Q: What does DFT-r2SCAN give for cubic Co7Zr4Si6 (Im-3m)?
A: The B_0 is 189 GPa.

Task: estimate the HSE06 with spin-orbit coupling where it matters, at 300 K result for tetragonal Be2SrP2 (I4/mmm).
Answer: HSE06 density-of-states hole mass m_dh 0.70 m_0

Q: What does DFT-r2SCAN give for orthorhombic AgCsPH (Pnma)?
A: The mass density is 4.13 g cm⁻³, the decomposition energy (negative if stable) is 36 meV atom⁻¹ and the cohesive energy of the solid is 2.63 eV per atom.

Q: What does r²SCAN+rVV10 give for orthorhombic Sc4Cs2O7 (Cmc21)?
A: The E_f is -3.33 eV per atom.

Task: estimate the DFT-r2SCAN result for monoclinic WMgN2 (P21/m).
Answer: volume per atom 10.0 Å^3/atom

Task: estimate the r²SCAN+rVV10 result for orthorhombic VCa3As3 (Pnma).
Answer: largest atom-resolved magnetic moment 1.85 μ_B, magnetisation μ_0M 0.14 T, absolute spin polarisation at the Fermi level 100 % and magnetic energy difference ΔE = E_other − E_FM (lowest-energy other order) 21 meV per magnetic atom

Q: What does r²SCAN+rVV10 give for La2BiO2 (Cmcm)?
A: The E_f is -2.96 eV per atom.

Q: What does DFT-r2SCAN give for orthorhombic BiYO3 (Ibca) (spin-paired calculation)?
A: The mass density is 7.17 g cm⁻³ and the cohesive energy of the solid is 5.50 eV per atom.

Task: estimate the DFT-r2SCAN result for trigonal GaTi6C5Sb (P-3m1).
Answer: volume per atom 12.8 Å^3/atom

Task: estimate the DFT-r2SCAN result for interstitial H in AcMgNi4 (F-43m).
Answer: binding energy E_b of one inserted H atom 0.56 eV, lattice volume expansion due to a single hydrogen interstitial 4.3 Å³ and change in total magnetization of the cell upon insertion of one H atom -0.70 μ_B

Q: What does HSE06 with spin-orbit coupling give for orthorhombic AlHgCuSe3 (C2221)?
A: The E_g,dir − E_g (HSE06+SOC) is 0.00 eV and the decrease in the HSE06 bandgap on including SOC is 0.07 eV.

Task: estimate the DFT-r2SCAN result for trigonal Cd2Hf3B4 (P-3m1).
Answer: E_f -0.72 eV per atom